First-principles data

- 4H-carborundum (P63mc), boron-scandium pair (B_C–Sc_Si), 4H polytype, charge -1, spin 1/2, on the hexagonal site of C and the quasi-cubic site of Si, about Cs symmetry, nucleus: Si with 3 C at 1.88 to 1.89 Å and 1 B at 1.90 Å, 1.9 Å from the atom with the most spin, mean of 2 alike: HSE (remark: the isotropic part lacks core polarization) ²⁹Si isotropic hyperfine coupling constant 29.1 MHz, anisotropic HF interaction constant b for ²⁹Si (defined by A∥ = a + 2b) 1.00 MHz